Calculated properties

Task: estimate the PBEsol result for the band of the bend of OH bonded to Si (the higher in wavenumber of 2 such; one mode per cell) at the reacting site before the step O-H* + O-Ru(EtCp)* → (O)2Ru* + EtCpH (earlier: Ru(EtCp)(dmpd) binds at O-H and loses dmpd as Hdmpd; dmpd = 2,4-dimethylpentadienyl) on OH-terminated amorphous SiO2 (4.1 OH nm⁻²) (1.5 nm² cell) (remark: such values missed their lab check in r2SCAN+rVV10; one small patch, and a learned potential made the glass).
Answer: harmonic normal-mode frequency 1164 cm-1

Task: estimate the ωB97M-V/C-PCM//B3LYP-D4 result for the aqueous cleavage of the Si-Si bond of Si(OH)3-Si(SiH3)(GeH3)2 (a cluster model of SiGe) by HF (3 further explicit waters, etchant at 1 mol/L, associative path) (remark: this method missed its lab check; the change with temperature is unreliable).
Answer: log₁₀(k_TST/s⁻¹) per bond (80 °C, [etchant] = 1 M) 1.4

Task: estimate the r²SCAN+rVV10//rev-vdW-DF2 result for CH2OH adsorbed on Ru(0001) precovered with trimethylenemethane at 2.9 per nm² (1.02 nm² cell, tmm: trimethylenemethane) (remark: the same calculation in rev-vdW-DF2 missed its lab check on clean surfaces).
Answer: ΔE_form with CH4, H2O and H2 gases as the energy reference 1.48 eV and adsorption energy relative to that on the clean surface (positive = destabilized) 0.74 eV

Q: What does r²SCAN give for an O vacancy near the interface of Al2O3/SiO2 on Si(001) (0.9 Å into the amorphous SiO2 from interface 4, the lower (001) face of Si against SiO2, at a site bonded to 2 Si) (remark: one site in one model; one charge is only metastable; includes a wider rearrangement of the stack; the same calculation in HSE06 missed its lab check)?
A: The defect level (+2/0) above EV of silicon is -1.07 eV.

Q: What does DD-PBE0 on HSE06 geometries give for the barium-tantalum pair (BaHf–TaHf) in monoclinic HfO2 (space group P21/c) (charge 0, spin 1/2, about C1 symmetry, nucleus: Ta with 7 O at 1.85 to 2.24 Å, part of the defect, 4.68 Å from the atom with the most spin) (remark: transition-metal guests' couplings missed their lab check; this charge is never the stable one; the PAW potential made test molecules' isotropic parts too large; the isotropic part lacks core polarization)?
A: The Fermi contact term of the ¹⁸¹Ta hyperfine coupling is -0.66 MHz.

Task: estimate the HSE06 result for the silicon-silicon pair (SiAl–SiAl) in theta-Al2O3 (charge +1, spin 1/2, on the Al site with 4 O at a mean 1.77 Å and the Al site with 4 O at a mean 1.77 Å, about Cs symmetry, nucleus: O with 2 Si at 1.73 Å and 1 Al at 1.88 Å, 1.73 Å from the atom with the most spin) (remark: this charge is never the stable one).
Answer: p-projected spin magnetization within the atom's PAW sphere 0.081 electrons

Q: What does PBEsol with a finer k-mesh on r²SCAN+rVV10 geometries give for the Mo/o-Hf0.5Zr0.5O2/Mo stack in short circuit ((001)-oriented Pca2_1 film, (110)-oriented metal) (8 cation planes thick, ordered alloy, bcc Mo strained to fit the film, abrupt single-domain model, polarization counted from cubic fluorite, with Hf in place of all the outermost cations at its top interface, at the top electrode) (remark: the same calculation in r2SCAN+rVV10 missed its lab check; includes any change in the interface's bonding)?
A: The ΔΦB for electrons (P away from electrode − P toward electrode) is 0.00 eV.

Task: estimate the r²SCAN result for the germanium-hydrogen pair (Ge(Si)–H(i)) in β-Si3N4 (space group P63/m) (net spin 1 μB at charge -2 and 0 μB at charge -3, in a metastable form at charge -2) (remark: it has rearranged away from the named sites; one charge is never the lowest (negative U); the pair isn't bound at some charges; such barriers missed their lab check, and real ones can be far lower).
Answer: ΔEb for electron capture, q = -2 (classical, from potential energy curves along the configuration coordinate) 0.03 eV, Marcus barrier height for electron trapping at the defect with charge -2 0.02 eV and Marcus activation energy for hole capture by the defect in charge state -3 1.15 eV

Task: estimate the RPBE//rev-vdW-DF2 result for RuF5 adsorbed on Ru/Si-terminated CsCl-type RuSi(110) precovered with 10.3 H per nm² (0.97 nm² cell) (remark: the same calculation in rev-vdW-DF2 missed its lab check on clean surfaces; the layer rearranges into a higher form than its reference, and a lower one may exist; it may split as it lands; an adsorbed state may be short-lived).
Answer: adsorption energy relative to that on the clean surface (positive = destabilized) 0.12 eV

Q: What does r²SCAN give for an extra Ag atom in organosilicate glass (SiCOH) with CH2 as a quarter of its bridges (charge -1, Fermi level at mid-gap, mean over cells' lowest sites) (remark: not checked against measurements; the glass is a bond-switching model)?
A: The formation energy in the Ag-rich limit (bulk Ag reference) is 3.14 eV and the E_sol (ref. free Ag atom) is 0.27 eV.

Q: What does binary-encounter-Bethe (BEB) theory on Hartree-Fock orbitals with an ωB97M-V threshold give for gaseous Co(iPr-amd) (name: (N,N'-diisopropylacetamidinato)cobalt) (remark: not checked against measurements; Hartree-Fock's electronic state differs from DFT's, so it's rougher)?
A: The k_ion (Maxwellian electrons, kBT = 2 eV) is 2.1e-15 m³/s and the k_ion (Maxwellian electrons, kBT = 3 eV) is 9.6e-15 m³/s.

Q: What does r²SCAN ΔSCF on HSE06 geometries give for an O atom (bonded to 1 O at 1.44 Å, 1 Hf at 2.06 Å and 1 Y at 2.44 Å; bonded to the added Y; 0.6 Å into the monoclinic HfO2 from the interface) at Y on Hf's site (charge +1; 1.0 Å into the monoclinic HfO2 from the interface) in a stack of layer of (001)-oriented m-HfO2 with an amorphous SiO2 underlayer (remark: atoms' shifts narrowly missed their lab check; one small model of the interface; a final state kept from drawing electrons into an empty level)?
A: The O 1s binding energy shift with respect to the average peak position within the monoclinic HfO2 without the defect is 2.64 eV.

Task: estimate the LAK on r²SCAN geometries result for an O atom (neighbours Ga at 1.86 Å (which has 5 O), Ga at 1.87 Å (4 O), Ga at 1.88 Å (3 O); 2.85 Å from the defect) at an O vacancy (charge +1; the missing O was bonded to 3 Ga; nearest metals Ga at 1.6 Å, Ga at 2.1 Å, Ga at 2.2 Å, Ga at 3.1 Å and Zn at 3.3 Å) in amorphous Ga-Zn mixed oxide with a molar Ga-to-Zn ratio of 2:1 (remark: a learned potential made the glass; this form is never the stable one in HSE06).
Answer: s-projected atomic spin population (PAW sphere) 0.006 electrons and p-projected spin density integrated over the atomic PAW sphere 0.055 electrons

Task: estimate the r²SCAN result for a titanium vacancy defect (VTi) in rutile (TiO2) (net spin 1 μB at charge -3 and 0 μB at charge -4) (remark: one charge is never the lowest (negative U); one charge would lose its carrier to a band; depends on the cell's size; from an extrapolated curve; such barriers missed their lab check, and real ones can be far lower).
Answer: Marcus barrier height for electron trapping at the defect with charge -3 0.56 eV

Task: estimate the PBEsol result for a lone Cr adatom on an octahedrally coordinated (1T) HfS2 monolayer (remark: the same calculation in r2SCAN+rVV10 missed its lab check on barriers; a closer site of lower spin may have been missed).
Answer: lowest-barrier direction's hop activation energy 0.819 eV

Q: What does r²SCAN+rVV10//rev-vdW-DF2 give for Ni(CO)4 on Al/Ni-terminated NiAl(110) (remark: the same calculation in rev-vdW-DF2 missed its lab check)?
A: The Ead (negative = bound) is -2.12 eV and the E_f (vs. Ni(s), CH4(g), H2O(g), H2(g)) is 7.20 eV.

Q: What does HSE06 on r²SCAN geometries give for an In atom (bonded to 5 O at 2.04 to 2.44 Å) in amorphous In-Ga mixed oxide with a molar In-to-Ga ratio of 3:1 (defect-free, quenched sample 8) (remark: such values missed their lab check, which had only other elements; a learned potential made the glass)?
A: The C_Q(¹¹⁵In) is 234 MHz.

Task: estimate the r²SCAN+rVV10 result for a substitutional niobium impurity at the magnesium site (NbMg) in ordered Mg0.75Cd0.25Te (space group P-43m) (an ordered alloy) (remark: the spin is unsure).
Answer: m_loc(Nb), q = 0, PAW-sphere projection 1.98 μ_B

Task: estimate the r²SCAN result for a substitutional rhenium impurity at the molybdenum site (ReMo) in Mo2C (space group Pbcn).
Answer: q_Bader(Re) 0.34 e, atomic magnetic moment of rhenium 0 μ_B, defect relaxation volume -1.1 Å3 and nearest Re–C separation 2.08 Å

Task: estimate the PBEsol with a finer k-mesh on r²SCAN+rVV10 geometries result for a metal-ferroelectric-metal stack of (001)-oriented P4mm PbTiO3 and Au(001) electrodes at zero bias (16 cation planes thick, ending in TiO2 below and PbO above, fcc Au strained to fit the film, abrupt single-domain model, polarized toward the top interface, reached by spontaneous reversal from the opposite polarity) (remark: the same calculation in HSE06 missed its lab check; the electrode is strained by up to 5.7%).
Answer: electron SBH at the interface on the tail side of the polarization vector 1.08 eV, Schottky barrier for electrons ΦBn (P toward the contact) 0.33 eV, Φp (P pointing away from the interface) 0.56 eV and p-type Schottky barrier with polarisation pointing towards the interface 1.31 eV

Q: What does HSE06 give for the Ga_Si substitutional defect near the SiO2/Al0.25Ga0.75N interface, polar-face model (5.8 Å into the amorphous SiO2 from interface 2, the N face, (000-1), of Al0.25Ga0.75N against SiO2, at a site bonded to 4 O) (remark: one site in one model; a metastable level; includes a wider rearrangement of the stack; involves a charge at which the stack's own anions bond to each other; this method missed its lab check; includes rebonding)?
A: The total mass-weighted displacement, +1/0 is 17.1 amu^½ Å.

Task: estimate the HSE06 ΔSCF result for an O atom (bonded to 2 Al at 1.75 to 1.76 Å and 1 Hf at 2.11 Å; 2.4 Å from the defect's centre; 0.9 Å into the amorphous Al2O3 from the interface) at interstitial H (charge -1; 0.1 Å into the amorphous HfO2 from the interface) in a stack of all-amorphous HfO2-on-Al2O3 stack (remark: atoms' shifts narrowly missed their lab check; one small model of the interface; includes a wider rearrangement of the stack).
Answer: O 1s core-level shift with respect to the mean binding energy in the interior of a-Al2O3 without the defect 0.14 eV

Task: estimate the transition-state theory on r²SCAN+rVV10 result for a single Pd adatom at a close-packed step of Au(100) (remark: this method missed its lab check on barriers; the prefactor is assumed, and may be tenfold off).
Answer: rate constant k(25 °C) per path for descent of the step by the exchange mechanism 21000 s⁻¹, rate constant k(100 °C) per path for descent of the step by the exchange mechanism 920000 s⁻¹, rate constant k(250 °C) per path for descent of the step by the exchange mechanism 6.8e+07 s⁻¹ and rate constant k(400 °C) per path for descent of the step by the exchange mechanism 7.4e+08 s⁻¹

Task: estimate the HISS + transition-state theory with a kT/h prefactor result for a near-interface Ge dangling bond with two Si and one Ge back-bonds at SiO2 on strain-relaxed Si0.5Ge0.5(001) (0.5 Å into the Si0.5Ge0.5 from interface 2, total charge +1, reaction: Ge-H + H in a bond of the channel → bare Ge + H2) (remark: one path at one site in one model; the reactants have a lower arrangement; the same calculation in HSE06 missed its lab check).
Answer: lg(kf/s⁻¹), ZPE-corrected, at 125 °C 0.2 and lg(kf/s⁻¹), ZPE-corrected, at 400 °C 5.6